Q: What does r2SCAN+rVV10 give for the (210) surface of Ti3Zn2N [P4132]?
A: The work function is 3.78 eV.